First-principles data

Within DFT-r2SCAN, cleavage along the (110) plane of cadmium telluride CdTe [F-43m] (separated between two adjacent mixed Cd–Te layers, originally 2.32 Å apart) is found to have a traction at a rigid opening displacement of 0.15 Å of 3.46 GPa, a traction at a rigid opening displacement of 0.3 Å of 5.48 GPa, a traction at a rigid opening displacement of 0.45 Å of 6.45 GPa, a traction at a rigid opening displacement of 0.6 Å of 6.71 GPa, a traction at a rigid opening displacement of 0.8 Å of 6.37 GPa and a traction at a rigid opening displacement of 1.05 Å of 5.40 GPa.

An O atom (in O2; bonded to O, and to Si of the surface) of reacted O2 (turned into CH3O2 (with CH3 from the slab, on Si)) on CH₃-functionalized α-cristobalite SiO₂(101) with 4.9 Si–CH₃ sites/nm² (surface concentration Γ = 0.61 nm⁻²) was studied in r²SCAN on r²SCAN+rVV10 geometries (remark: other products may be lower), where its Bader atomic charge q(O) in the electronic ground state equals -0.84 e, its Bader charge of O with the core hole (hole charge included) equals -0.47 e and its number of electrons gained by the adsorbate on core-hole formation from Bader analysis, which overestimates the charge transfer equals 0.37.

Within transition-state theory on HSE06-D3(BJ)//r²SCAN+rVV10, the etch step (*Si)(*SiH)2SiH + MeOH(g) → (*Si)(*SiH)2Si(OCH3) + H2(g) (MeOH replacing H) on H-covered Si(110) with one adatom bound to each topmost Si (cell area 1.25 nm²) (remark: r2SCAN+rVV10 missed its lab check on barriers) is found to have a log base 10 of the number of barrier crossings per second per open site from the gas at 25 °C and 1 Torr of -20.5, a log base 10 of the number of barrier crossings per second per open site from the gas at 250 °C and 1 Torr of -10.9, a log base 10 of the number of barrier crossings per second per open site from the gas at 600 °C and 1 Torr of -5.6, a log₁₀ of the surface reaction rate constant k (s⁻¹) from the adsorbed state at 25 °C of -13.5 and a log₁₀ of the surface reaction rate constant k (s⁻¹) from the adsorbed state at 250 °C of -2.8.

interstitial H near the interface of Al2O3 on 4H-SiC(0001) (3.7 Å into the amorphous Al2O3 from interface 1, the Si face, (0001), of 4H-SiC against Al2O3, bonded to 1 O at charge +1, bonded to 2 Al at charge -1, Fermi level at the VBM of 4H-SiC, against H2 molecules) was studied in DFT-r2SCAN (remark: one site in one model; not checked against measurements), where its E_form(q = 0) equals 2.21 eV.

The Sn_C defect in 4H-SiC [P6₃mc] (4H, hexagonal C site, charge state +1, 1 unpaired electron, defect concentration 1×10²⁰ cm⁻³, free-carrier scattering neglected) was studied in PBEsol (partly with r²SCAN force constants) + T-matrix and Boltzmann transport (remark: the same calculation in r2SCAN missed its lab check on dopants that give free carriers; the defect's scattering is probably a little low; leaves out scattering by the defect's spin or reorientation; rough, as its electronic state depends on the k-points; sensitive to a small gap between the defect's levels), where its mean inverse phonon lifetime at 2 THz from defect-induced force-constant changes alone equals 0.89 ns⁻¹, its mean inverse phonon lifetime at 3 THz from defect-induced force-constant changes alone equals 5.1 ns⁻¹, its mean inverse phonon lifetime at 4 THz from defect-induced force-constant changes alone equals 20 ns⁻¹, its mean inverse phonon lifetime at 6 THz from defect-induced force-constant changes alone equals 190 ns⁻¹, its mean inverse phonon lifetime at 8 THz from defect-induced force-constant changes alone equals 200 ns⁻¹ and its mean inverse phonon lifetime at 12 THz from defect-induced force-constant changes alone equals 110 ns⁻¹.

Within CCSD(T)//ωB97X-D3(BJ), the loss of F⁻ from CF₃CF₂CH₃ on gas-phase electron attachment to leave neutral CH₃CF₂CF₂ (parent molecule: 1,1,1,2,2-pentafluoropropane) (remark: not checked against measurements) is found to have a thermochemical onset at 0 K of 2.07 eV.

Within DFT-r2SCAN, the (N_O + F_O) complex in baddeleyite-type HfO₂ (minimum-energy configuration at every charge state) (remark: the pair may not be bound; not checked against measurements) is found to have a relaxation volume in charge state +3 with the Fermi level at the valence band maximum of 3.5 Å³ and a relaxation volume in charge state +3 with the Fermi level at the conduction band minimum of 6.1 Å³.

a free pair of neutral magnesium and argon atoms (different orbitals for different spins, lowest state found) was studied in scalar-relativistic r²SCAN, where its net number of unpaired electrons at 0.125 Å equals 0.00, its net number of unpaired electrons at 0.15 Å equals 0.00, its net number of unpaired electrons at 0.2 Å equals 0.00, its net number of unpaired electrons at 0.25 Å equals 0.00, its net number of unpaired electrons at 0.3 Å equals 2 and its net number of unpaired electrons at 0.35 Å equals 2.

Within RPBE//rev-vdW-DF2, the reaction Ta(CH3)3Cl2(g) + 5 Al(CH3)3(g) → Al3Ta(s) + 3/2 Al(CH3)2Cl(g) + 1/2 AlCl(g) + 15 CH3(g) (remark: this method missed its lab check, putting depositions too far uphill) is found to have a ΔE_elec of reaction of 23.29 eV, a ΔG at 200 °C with each gas at 1 bar of 15.07 eV, a ΔG at 300 °C with each gas at 1 bar of 13.62 eV and a ΔG at 400 °C with each gas at 1 bar of 12.20 eV.

A Zn atom (bonded to 4 O; 3.63 Å from the defect) at an O vacancy (charge 0; the missing O was bonded to 3 In and 1 Ga; nearest metals In at 2.2 Å, Ga at 2.2 Å, In at 2.4 Å, In at 2.8 Å and In at 3.0 Å) in InGaZnO₄ (amorphous, low density, 5.53 g/cm³) was studied in DFT-r2SCAN (remark: not checked against measurements; a learned potential made the glass; with the core hole its sign may differ), where its Zn 1s BE shift (initial state only) vs. mean Zn BE of the defect-free film equals 0.27 eV and its initial-state zinc 1s core-electron binding energy minus that of the same atom without the defect equals 0.34 eV.

Within r²SCAN+rVV10, Mo-site Ti in free-standing 2H-MoTe₂ single layer (remark: such values missed their lab check) is found to have a (-/2-) CTL above the VBM of 1.15 eV, a (-/2-) CTL below the CBM of 0.03 eV and a vacuum-referenced (-1/-2) charge transition level of -3.93 eV.

the gas-phase ion-pair formation e⁻ + SiH(OMe)3 → Si(OMe)3⁺ + H⁻ + e⁻ was studied in ωB97M-V//ωB97X-D3(BJ) (remark: not checked against measurements), where its thermochemical onset at 0 K equals 9.36 eV.

Within DFT (LDA), ZB Ga₀.₇₅Sc₀.₂₅N containing 16.7% lutetium (cation basis) (σ = 0, single SQS configuration, Ga₂₈Sc₁₂Lu₈N₄₈) (remark: not checked against measurements) is found to have a relative energy with respect to the wurtzite phase of 68.1 meV per formula unit.

Within scalar-relativistic PBE0, a free pair of neutral oxygen atoms (lowest-lying state found, measured from the free-atom dissociation limit) (remark: not checked against measurements) is found to have a pair potential V(r) at r = 0.07 Å of 8410.3 eV, a pair potential V(r) at r = 0.1 Å of 5021.1 eV, a pair potential V(r) at r = 0.125 Å of 3523.2 eV, a pair potential V(r) at r = 0.15 Å of 2581.5 eV, a pair potential V(r) at r = 0.2 Å of 1524.2 eV and a pair potential V(r) at r = 0.25 Å of 993.7 eV.

zinc blende GaN co-doped with 25% Ca and 25% Si on the cation sites (σ = 0, single SQS configuration, Ga₂₄Ca₁₂Si₁₂N₄₈) was studied in HSE06 on r²SCAN+rVV10 geometries (remark: not checked against measurements), where its ΔEv relative to wurtzite (anion alignment) equals 0.29 eV and its CBO with respect to the wurtzite phase (anion-aligned, positive if higher than in wurtzite) equals -0.09 eV.

Within r²SCAN-D4//ωB97X-D3(BJ), gaseous Ir(CO)(NO) (name: carbonyl(nitrosyl)iridium) (remark: not checked against measurements; the double hybrid and the other functionals disagree) is found to have an IP_vert of 8.98 eV, an adiabatic ionization energy of 8.79 eV and an adiabatic EA of 1.64 eV.

the reaction Ru(cymene)(chd)* → Ru(chd)* + cymene* on Ru(0001) (chd: 1,3-cyclohexadiene, cymene: p-cymene) was studied in rev-vdW-DF2 (remark: this method missed its lab check; the path may rise further; only an estimate, as no saddle converged), where its transition-state energy relative to the adsorbed reactant equals 1.08 eV and its ETS relative to the gas-phase reactant equals -0.76 eV.

Within r²SCAN + T-matrix and Boltzmann transport, the Niᵢ defect in zinc-blende GeSi (ordered host, 1×10²⁰ defects per cm³ in charge state 0) (remark: this method missed its lab check; the real, disordered material conducts heat much less well; rough, as an atom is too loosely held to be harmonic) is found to have a decrease in the lattice contribution to the thermal conductivity at 300 K of 57 % and an increase in thermal resistivity at 300 K of 11 m K/kW.

antipolar orthorhombic (Pbca) Hf0.5Zr0.5O2 with Ge on 6.25% of the cation sites (clamped to the polar phase's (001) plane at -3% biaxial strain, in its own lowest orientation, one quasi-random Hf15Zr15Ge2O64 cell) was studied in r²SCAN+rVV10 (remark: not checked against measurements), where its relative energy with respect to the ferroelectric Pca2_1 film equals -50.4 meV per formula unit.

Within scalar-relativistic r²SCAN, a free pair of neutral scandium and rhenium atoms (different orbitals for different spins, lowest state found) is found to have an expectation value of the total spin-squared operator S² at r = 0.7 Å of 0.00, an expectation value of the total spin-squared operator S² at r = 0.8 Å of 0.00, an expectation value of the total spin-squared operator S² at r = 0.9 Å of 0.00, an expectation value of the total spin-squared operator S² at r = 1 Å of 0.00, an expectation value of the total spin-squared operator S² at r = 1.1 Å of 0.00 and an expectation value of the total spin-squared operator S² at r = 1.2 Å of 0.00.

Within scalar-relativistic r²SCAN, a free pair of neutral beryllium and zirconium atoms (projectile: Be, target: Zr at rest, energy: lab frame, scattering: classical, potential: repulsive part, state: lowest found) (remark: not checked against measurements) is found to have a nuclear stopping cross section at 110 eV of 40.7 eV Å², a nuclear stopping cross section at 330 eV of 65.0 eV Å², a nuclear stopping cross section at 1099 eV of 94.6 eV Å² and a nuclear stopping cross section at 3296 eV of 112 eV Å².

Within HSE06 on r²SCAN geometries, an O atom (neighbours Ga at 1.84 Å (which has 4 O), Ga at 1.90 Å (4 O), Ga at 2.01 Å (5 O); 3.74 Å from the defect) at interstitial H (charge -1; as H on metal; nearest metals Ga at 1.5 Å, Ga at 1.9 Å, Ga at 2.9 Å, Ga at 3.2 Å and Ga at 3.3 Å) in amorphous Ga2O3 (remark: such values missed their lab check; a learned potential made the glass; usually not the lowest form at this charge) is found to have a ¹⁷O QCC (C_Q) of 4.59 MHz and an asymmetry parameter η of the electric field gradient tensor of 0.60.

BH₂Cl on Mo(110) was studied in RPBE//rev-vdW-DF2 (remark: the same calculation in rev-vdW-DF2 missed its lab check), where its energy of adsorption (negative = exothermic) equals -1.98 eV and its formation energy relative to BH₃(g), HCl(g) and H₂(g) equals -2.86 eV.

Within PBEsol + Boltzmann transport with a constant relaxation time, LuCoC2 [Amm2] (r2SCAN structure, axes a < b < c) (remark: the same calculation in r2SCAN missed its lab check on Hall coefficients for a constant mean free path; a component's sign depends on the scattering that is assumed; so anisotropic that a polycrystal's value can lie far from the mean) is found to have an ordinary RH (B ∥ a, B → 0, 295 K) of 6.15 ×10⁻¹⁰ m³/C, an ordinary low-field Hall coefficient RH for B ∥ b at 295 K (negative for electrons) of -0.228 ×10⁻¹⁰ m³/C, a low-field ordinary Hall coeff. (295 K, B ∥ c, n-type negative) of -4.38 ×10⁻¹⁰ m³/C and an ordinary Hall coefficient R0 in the weak-field limit at 295 K, averaged over directions (negative for electron-like carriers) of 0.512 ×10⁻¹⁰ m³/C.